According to MACE-MPA-0 (machine-learned potential), YPbPS (space group P4/mmm, tetragonal) (under biaxial strain of -1.5% in the (001) plane) (remark: without LO-TO splitting) has a highest-frequency Γ mode without LO–TO splitting of 197 cm⁻¹.
At the r2SCAN meta-GGA level, In3AlB2N6 (space group P31m, trigonal) shows a calculated min. direct gap of 1.270 eV.